Formula  Symmetry  Case  Functional  Remark  Result
rhombohedral Bi2Te3  R-3m  C-for-Bi substitution (C_{Bi}), Δμi = 0 for all elements, relative to the elemental phases  r2SCAN+rVV10 with HSE06 band edges  not checked against measurements  formation energy with the Fermi level at midgap 4.80 eV; stable charge state q at midgap EF 0.00 e
YAG (Y3Al5O12)  Ia-3d  Zr on Al's site, on the 16a site with 6 O neighbours at a mean 1.92 Å, with the pure elements as reservoirs  rev-vdW-DF2 with HSE06 band edges  not checked against measurements  formation energy with the Fermi level at midgap -0.88 eV; stable charge state q at midgap EF 1 e
monoclinic Al7BN8  Cm  H-for-N substitution (H_{N}), ordered alloy, Wyckoff position 2a, neighbors: 1 B + 3 Al, mean distance 1.83 Å, elemental reservoirs  HSE06  not checked against measurements  formation energy with the Fermi level at midgap 3.54 eV; stable charge state q at midgap EF 2 e; energy of formation for net charge +2 with the electron chemical potential at the VBM -1.51 eV; energy of formation for net charge 0 with the electron chemical potential at the VBM 4.28 eV; energy of formation for net charge -1 with the electron chemical potential at the VBM 8.88 eV; energy of formation for net charge -2 with the electron chemical potential at the VBM 13.67 eV
3C-SiC  F-43m  interstitial Ag, with the pure elements as reservoirs  HSE06  a lower state may be missing; not checked against measurements  formation energy with the Fermi level at midgap 9.44 eV; stable charge state q at midgap EF 1 e; energy of formation for net charge +1 with the electron chemical potential at the VBM 8.32 eV
Cu2O  Pn-3m  La on Cu's site, with the pure elements as reservoirs  rev-vdW-DF2 with HSE06 band edges  not converged with the cell's size; not checked against measurements  formation energy with the Fermi level at midgap -3.10 eV; stable charge state q at midgap EF 2 e
monoclinic ordered In0.125Al0.875N  Cm  Br-for-N substitution (Br_{N}), alloy with ordered site occupancy, 2a crystallographic site with 4 adjacent aluminum atoms, 1.94 Å away on average, μi set to the energy per atom of each pure element  HSE06  a lower state may be missing; not checked against measurements  formation energy with the Fermi level at midgap 2.99 eV; stable charge state q at midgap EF 2 e; energy of formation for net charge +2 with the electron chemical potential at the VBM -1.56 eV
hexagonal GaN  -  Zr-for-Ga substitution (Zr_{Ga}), Δμi = 0 for all elements, relative to the elemental phases  rev-vdW-DF2 with HSE06 band edges  not checked against measurements  formation energy with the Fermi level at midgap -1.65 eV; stable charge state q at midgap EF 1 e
orthorhombic ZrO2  Pca2_1  Ge-for-Zr substitution (Ge_{Zr}), Δμi = 0 for all elements, relative to the elemental phases  r2SCAN with HSE06 band edges  not checked against measurements  formation energy with the Fermi level at midgap 6.95 eV; stable charge state q at midgap EF 0.00 e